HSE06, on the structure from r²SCAN+U, of the electrons alone, at long wavelengths predicts that TiFe<sub>3</sub>Bi<sub>3</sub>BaO<sub>12</sub> in R3, #146 has a birefringence magnitude of 0.132 and a refractive index n of 2.410.
r²SCAN, of the electrons alone, at long wavelengths predicts that VBiSrO<sub>5</sub> in P-1, #2 has a birefringence magnitude of 0.194 and a refractive index n of 2.016.
PBE0, of the electrons alone, at long wavelengths gives Ga<sub>6</sub>Ca<sub>5</sub>O<sub>14</sub> in Cmc2<sub>1</sub>, #36 a birefringence magnitude of 0.004 and a refractive index n of 1.749.
r²SCANh, of the electrons alone, at long wavelengths predicts that Li<sub>2</sub>GeN<sub>2</sub> in P2<sub>1</sub>/c, #14 has a birefringence magnitude of 0.060 and a refractive index n of 2.084.